N substituting for O (site 1 of 3) in V3O7 in Pmmn (1 in 28) was studied in revM11, where its net spin moment of the cell equals 3 μB and its largest spin moment on one atom equals 1.023 μB.